Simulation summary

- gallium mononitride (GaN) (space group P6_3mc, hexagonal), interstitial lithium at an a-type threading edge dislocation (TED), Burgers vector 1/3⟨11-20⟩, line along [0001], glide plane (1-100), core structure: 5/7 ring, one defect per 10.4 Å of line: HSE06 on r2SCAN geometries (remark: not checked against measurements) most stable charge state (at the core, Fermi level 51% of the way up the gap) 1 e, most stable charge state (in the bulk, Fermi level 51% of the way up the gap) 1 e, transition level above the bulk valence band (+1/0, at the core) 1.79 eV, transition level above the bulk valence band (0/-1, at the core) 2.27 eV
- an extra Na atom in amorphous ZnSnO3, Fermi level at mid-gap: r2SCAN (remark: not checked against measurements; a learned potential made the glass) most stable charge state 1 e
- elemental silicon (Si) (space group Fd-3m, cubic), tantalum interstitial at the 30° Shockley partial, Burgers vector 1/6⟨112⟩, line along ⟨110⟩, glide plane (111), core structure: glide set, with its core atoms paired along the line, one defect per 15.4 Å of line: HSE06 on r2SCAN geometries (remark: not checked against measurements) most stable charge state (at the core, Fermi level at mid-gap) 1 e, most stable charge state (in the bulk, Fermi level at mid-gap) 0.00 e, transition level above the bulk valence band (+1/0, at the core) 0.63 eV, transition level above the bulk valence band (0/-1, at the core) 1.06 eV, transition level above the bulk valence band (+2/+1, in the bulk) 0.38 eV, transition level above the bulk valence band (+1/0, in the bulk) 0.55 eV
- excess Zn atom in non-crystalline ZrO2, EF = (E_VBM + E_CBM)/2: r2SCAN+rVV10 on r2SCAN geometries (remark: not checked against measurements; a learned potential made the glass) most stable charge state 2 e
- excess Cu atom in non-crystalline Zn2SiO4, EF = (E_VBM + E_CBM)/2: r2SCAN+rVV10 on r2SCAN geometries (remark: not checked against measurements; a learned potential made the glass) most stable charge state 1 e
- carborundum (SiC) (space group P6_3mc, hexagonal), substitutional V on the Si site at the Si-core 90° Shockley partial in the basal plane, 4H polytype, Burgers vector 1/3⟨1-100⟩, line along ⟨11-20⟩, glide plane (0001), core structure: glide set, with the double-period reconstruction, one defect per 12.3 Å of line: HSE06 on r2SCAN geometries (remark: not checked against measurements) most stable charge state (at the core, Fermi level at mid-gap) 0.00 e, most stable charge state (in the bulk, Fermi level at mid-gap) 0.00 e, transition level above the bulk valence band (+2/0, at the core) 0.88 eV, transition level above the bulk valence band (0/-1, at the core) 1.74 eV, transition level above the bulk valence band (+1/0, in the bulk) 1.05 eV, transition level above the bulk valence band (0/-1, in the bulk) 1.96 eV
- GaAs (space group F-43m), C on Ga's site at the As core of the 90° Shockley partial, Burgers vector 1/6⟨112⟩, line along ⟨110⟩, glide plane (111), core structure: glide set, with the double-period reconstruction, one defect per 16.0 Å of line: HSE06 on r2SCAN geometries (remark: not checked against measurements) most stable charge state (at the core, Fermi level at mid-gap) -1 e, most stable charge state (in the bulk, Fermi level at mid-gap) 1 e, transition level above the bulk valence band (+1/0, in the bulk) 1.20 eV, transition level above the bulk valence band (0/-1, in the bulk) 1.21 eV
- excess Cu atom in non-crystalline MgSiO3, EF = (E_VBM + E_CBM)/2: DD-PBE0 on r2SCAN geometries (remark: not checked against measurements; a learned potential made the glass) most stable charge state 1 e
- interstitial Mg atom in OSG (SiCOH) with two methyl groups per three Si atoms, EF = (E_VBM + E_CBM)/2: r2SCAN (remark: not checked against measurements; the glass is a bond-switching model) most stable charge state 2 e
- excess Al atom in non-crystalline TiSi2O6, EF = (E_VBM + E_CBM)/2: r2SCAN+rVV10 on r2SCAN geometries (remark: not checked against measurements; a learned potential made the glass; the cell was lower at charge +2, which isn't counted) most stable charge state 3 e
- excess In atom in non-crystalline SiO2, EF = (E_VBM + E_CBM)/2: r2SCAN (remark: not checked against measurements; a learned potential made the glass) most stable charge state 1 e
- extra lanthanum atom in CH2-bridged organosilicate glass (SiCOH) with a CH2 bridge fraction of 0.25, EF = (E_VBM + E_CBM)/2: r2SCAN+rVV10 on r2SCAN geometries (remark: not checked against measurements; the glass is a bond-switching model) most stable charge state 1 e
- an extra Sr atom in organosilicate glass (SiCOH) with two methyl groups to three Si, Fermi level at mid-gap: PBEsol on r2SCAN geometries (remark: not checked against measurements; the glass is a bond-switching model) most stable charge state 2 e
- Ru interstitial in amorphous SiOCN with an H content of 11%, EF = (E_VBM + E_CBM)/2: DD-PBE0 on r2SCAN geometries (remark: not checked against measurements; the glass is a bond-switching model) most stable charge state 0.00 e
- an extra Mg atom in amorphous In2O3, Fermi level at mid-gap: r2SCAN+rVV10 on r2SCAN geometries (remark: not checked against measurements; a learned potential made the glass) most stable charge state 2 e
- isolated La atom dissolved in a-SiOC (9% C, no H), EF = (E_VBM + E_CBM)/2: r2SCAN (remark: not checked against measurements; the glass is a bond-switching model) most stable charge state 1 e
- extra sodium atom in amorphous SiOₓ where x = 1.75, EF = (E_VBM + E_CBM)/2: r2SCAN+rVV10 on r2SCAN geometries (remark: not checked against measurements; the glass is a bond-switching model) most stable charge state 1 e
- an extra Al atom in amorphous ZrO2, Fermi level at mid-gap: r2SCAN (remark: not checked against measurements; a learned potential made the glass) most stable charge state 3 e
- single Cu interstitial in borosilicate glass containing four B per 15 Si atoms, EF = (E_VBM + E_CBM)/2: HSE06 on r2SCAN geometries (remark: not checked against measurements; the glass is a bond-switching model) most stable charge state 1 e
- excess Zn atom in non-crystalline InGaZnO4, EF = (E_VBM + E_CBM)/2: PBEsol on r2SCAN geometries (remark: not checked against measurements; a learned potential made the glass) most stable charge state 2 e
- excess Ru atom in non-crystalline Ga2O3, EF = (E_VBM + E_CBM)/2: r2SCAN (remark: not checked against measurements; a learned potential made the glass) most stable charge state 3 e
- interstitial Pb atom in OSG (SiCOH) with two methyl groups per three Si atoms, EF = (E_VBM + E_CBM)/2: r2SCAN (remark: not checked against measurements; the glass is a bond-switching model; a higher charge may be more stable) most stable charge state 1 e
- excess K atom in non-crystalline In2O3, EF = (E_VBM + E_CBM)/2: DD-PBE0 on r2SCAN geometries (remark: not checked against measurements; a learned potential made the glass) most stable charge state 1 e
- an extra Cu atom in amorphous HfO2, Fermi level at mid-gap: HSE06 on r2SCAN geometries (remark: not checked against measurements; a learned potential made the glass) most stable charge state 1 e